Calculated properties

Formula  Symmetry  Functional  ΔH_f [eV per atom]
LiSrAs  P4/nmm  DFT (PBEsol)  -1.03